Calculated properties

(0001)-oriented Ir2In3 surface (space group #164), t_film = 16.5 Å by v2-sregTM -> density of states within about 0.2 eV of the Fermi level 0.531 states/eV per atom
Pt7Pd2 (space group P-31m), (0001) surface, 13.5 Å film by GGA-PBEsol -> density of states within about 0.2 eV of the Fermi level 2.073 states/eV per atom
(100)-oriented Co3Pt2Ni4 surface (space group #12), t_film = 11.4 Å by HISS (remark: doubtful: the cells may be in different spin or electronic states, so their differences needn't come from the stated change) -> density of states within about 0.2 eV of the Fermi level 0.221 states/eV per atom, spin polarisation near the Fermi level -10.48 %, largest spin moment on one atom 2.477 μB
(110)-oriented MgYPdAu surface (space group #216), t_film = 7.2 Å by GGA-PBEsol -> density of states within about 0.2 eV of the Fermi level 0.619 states/eV per atom